DFT results

According to r²SCAN, a (100)-oriented slab of IrRh₅ (~13 Å slab cut parallel to {111} of the cubic parent structure, with Cu occupying the outermost Rh sites) (remark: doubtful) has a D(E) averaged from about 0.2 eV below to about 0.2 eV above EF of 1.157 states/eV per atom.
At the PW91 level, the (001) facet of tetragonal tungsten digermanide (WGe₂) (I4/mmm, tetragonal) (16.4 Å thin film) shows a D(E) averaged from about 0.2 eV below to about 0.2 eV above EF of 0.610 states/eV per atom.
According to r²SCAN, the (110) facet of tetragonal IrV (11.5 Å thin film) has a D(E) averaged from about 0.2 eV below to about 0.2 eV above EF of 1.033 states/eV per atom.
According to PBEsol, tetragonal Ti₂HfCN₂ (I4/mmm, tetragonal) has a D(E) averaged from about 0.2 eV below to about 0.2 eV above EF of 0.365 states/eV per atom.
According to PBEsol, the (010) surface of MnVP2 (Pmn21) (10.6 Å film) (remark: doubtful) has a D(E) averaged from about 0.2 eV below to about 0.2 eV above EF of 0.838 states/eV per atom.
According to r2SCAN+D3(BJ), the (001) surface of In3GaBi4 (I-42m) (4.9 Å film) (remark: doubtful) has a D(E) averaged from about 0.2 eV below to about 0.2 eV above EF of 0.299 states/eV per atom.
According to PBEsol, the (001) surface of ZrVP (Pnma) (3.9 Å film) has a D(E) averaged from about 0.2 eV below to about 0.2 eV above EF of 1.063 states/eV per atom.
According to r2SCAN+rVV10, BaSn5 (P6/mmm) (remark: doubtful) has a D(E) averaged from about 0.2 eV below to about 0.2 eV above EF of 0.389 states/eV per atom.
At the revPBE+D3(BJ) level, the (001) surface of CaBi2 (Cmcm) (6.8 Å film) (remark: doubtful) shows a D(E) averaged from about 0.2 eV below to about 0.2 eV above EF of 0.939 states/eV per atom.
At the optB88-vdW level, the (112̄0) facet of rhombohedral AgAl (R3̄m, rhombohedral) (7.3 Å thin film) shows a D(E) averaged from about 0.2 eV below to about 0.2 eV above EF of 0.314 states/eV per atom.
At the PBE level, the (010) facet of orthorhombic CoNiGe₂ (Pmn2₁, orthorhombic) (5.3 Å thin film) shows a D(E) averaged from about 0.2 eV below to about 0.2 eV above EF of 1.067 states/eV per atom.
At the r²SCAN level, the (100) facet of tetragonal NbNiAl₂ (I4̄m2, tetragonal) (5.7 Å thin film) shows a D(E) averaged from about 0.2 eV below to about 0.2 eV above EF of 0.658 states/eV per atom.
At the PBEsol+SOC level, the (111) facet of α′-Ag₃In (9.6 Å thin film) (remark: doubtful) shows a D(E) averaged from about 0.2 eV below to about 0.2 eV above EF of 0.407 states/eV per atom.
According to optB86b-vdW, a (001)-oriented slab of molybdenum disilicide (MoSi₂) (with a thickness of about 8 Å) has a D(E) averaged from about 0.2 eV below to about 0.2 eV above EF of 0.471 states/eV per atom.
According to r²SCAN, the (11-20) surface of HfMoN2 (P-6m2) (9.1 Å film) has a D(E) averaged from about 0.2 eV below to about 0.2 eV above EF of 0.514 states/eV per atom.
At the PBE+D3 level, monoclinic LiAg₂ (P2/m, monoclinic) shows a D(E) averaged from about 0.2 eV below to about 0.2 eV above EF of 0.273 states/eV per atom.